* γ-P3N5 (space group Imm2): r²SCAN theoretical least direct gap 3.91 eV